Simulation summary

compound, system, theory, remark, result
reduced-density amorphous InGaZnO₄ (ρ = 5.53 g cm⁻³), "Zn atom (neighbours O at 1.94, 1.94 and 2.09 Å; H at 1.62 Å; nearest metal Zn at 2.85 Å; 1.62 Å from the defect) at interstitial H (charge -1; as H on metal; nearest metals Zn at 1.6 Å, Zn at 1.7 Å, In at 3.2 Å, In at 3.4 Å and Zn at 3.4 Å)", HSE06 on r2SCAN geometries, such values missed their lab check; a learned potential made the glass; usually not the lowest form at this charge, quadrupole coupling C_Q of ⁶⁷Zn 38.8 MHz; field-gradient asymmetry η 0.32
non-crystalline In–Ga–Zn oxide with [In]:[Ga]:[Zn] = 2:1:2, "Zn atom (bonded to 5 O at 1.99 to 2.26 Å), defect-free, quenched sample 3", HSE06 on r2SCAN geometries, such values missed their lab check; a learned potential made the glass, quadrupole coupling C_Q of ⁶⁷Zn 7.2 MHz
non-crystalline In–Ga–Zn oxide with [In]:[Ga]:[Zn] = 1:1:4, "Zn atom (with a share of the trapped electrons; neighbours O at 1.97, 2.02 and 2.14 Å; nearest metal Zn at 2.55 Å; 1.67 Å from the defect) at an O vacancy (charge 0; the missing O was bonded to 4 Zn; nearest metals Zn at 1.7 Å, Zn at 1.9 Å, Zn at 1.9 Å, Zn at 3.0 Å and In at 3.4 Å)", r2SCAN meta-GGA, such values missed their lab check; a learned potential made the glass, quadrupole coupling C_Q of ⁶⁷Zn 22.8 MHz; field-gradient asymmetry η 0.46
non-crystalline In–Ga–Zn oxide with [In]:[Ga]:[Zn] = 1:3:6, "Zn atom (bonded to 4 O; 2.72 Å from the defect) at an O vacancy (charge +2; the missing O was bonded to 1 Ga and 3 Zn; nearest metals Zn at 2.2 Å, Ga at 2.5 Å, Zn at 2.6 Å, Zn at 2.7 Å and Zn at 3.4 Å)", LAK on r2SCAN geometries, "such values missed their lab check; a learned potential made the glass; the sign means little, as η is near 1", quadrupole coupling C_Q of ⁶⁷Zn 16.4 MHz
"indium zinc oxide (amorphous, 1 In per 1 Zn)", "Zn atom (neighbours O at 1.95, 1.99 and 2.05 Å; H at 1.64 Å; nearest metal In at 2.87 Å; 1.64 Å from the defect) at interstitial H (charge -1; as H on metal; nearest metals Zn at 1.6 Å, In at 2.1 Å, In at 2.3 Å, Zn at 2.6 Å and Zn at 3.1 Å)", r2SCAN meta-GGA, such values missed their lab check; a learned potential made the glass; usually not the lowest form at this charge; includes a lasting rearrangement of the glass, quadrupole coupling C_Q of ⁶⁷Zn 17.6 MHz; field-gradient asymmetry η 0.78
amorphous In-Ga-Zn oxide (In:Ga:Zn = 5:1:6), "Zn atom (bonded to 5 O at 1.94 to 2.33 Å), defect-free, quenched sample 1", r2SCAN meta-GGA, such values missed their lab check; a learned potential made the glass, quadrupole coupling C_Q of ⁶⁷Zn -20.4 MHz; field-gradient asymmetry η 0.35
non-crystalline In–Ga–Zn oxide with [In]:[Ga]:[Zn] = 4:2:3, "Zn atom (bonded to 4 O at 1.99 to 2.09 Å), defect-free, quenched sample 2", HSE06 on r2SCAN geometries, such values missed their lab check; a learned potential made the glass, quadrupole coupling C_Q of ⁶⁷Zn 21.4 MHz